Simulation summary

Q: What does PBEsol give for Au3GaSn(001) surface (P21/m) (8.6 Å thick film)?
A: The γ_surf is 0.7 J/m².

Task: estimate the MACE-MPA-0 (machine-learned potential) result for Hf2NiGe2 (C2/m) (remark: without LO-TO splitting).
Answer: highest-frequency Γ mode without LO–TO splitting 282 cm^-1

Q: What does r²SCAN give for Al2Ga3N2P3 (Cm)?
A: The me* is 0.36 m0.

Q: What does PBEsol give for a Ni-for-Al substitution (Ni(Al)) in 3C-AlN (on 1 of 27 sublattice sites)?
A: The substitutional energy is 5.2 eV.

Q: What does PBEsol give for ordered Ta2W0.5Mo0.5(110) surface (P4/mmm) (6.8 Å thick film)?
A: The theoretical electronic band gap is 0.0 eV.

Q: What does HISS+SOC give for In2IrO6(100) surface (Pnnm) (10.0 Å thick film)?
A: The E_vac − EF is 7.4 eV.

Task: estimate the PET-OMAD-S (machine-learned potential) result for BiScSe(110) surface (P4/nmm) (5.4 Å thick film).
Answer: γ_surf 0.5 J/m²

Task: estimate the r²SCAN result for Ca substituting for Sr (4-fold site) in Sr3Mg2 (P4/mbm) (1 in 18) (remark: doubtful: the k-mesh, or the interpolation on it, may be too coarse).
Answer: length of lattice vector a 9.186 Å, cell parameter along the c axis 5.012 Å and average distance from the dopant site to its 4 nearest neighbors 3.602 Å

Task: estimate the r²SCAN result for a Pb-for-Sn substitution (Pb(Sn)) in Ag3In4Sn (P3m1) (on 1 of 4 sublattice sites) (remark: doubtful: the cells may differ in a second way, such as a distortion that only some of them made, so their differences needn't come from the stated change).
Answer: substitutional energy -0.1 eV

Task: estimate the SevenNet-0 (machine-learned potential) result for CaPdZnGa (R3m).
Answer: frequency of the lowest Γ-point optical mode (negative values denote imaginary frequencies) 53.82 cm^-1

Task: estimate the r²SCAN result for Bi2Hg (P-3m1).
Answer: V/N 34 Å^3/atom

Task: estimate the SevenNet-0 (machine-learned potential) result for a N-for-P substitution (N(P)) (site 1 of 4) in AlGa5P6 (Pmm2) (on 1 of 12 sublattice sites).
Answer: substitutional energy 0.7 eV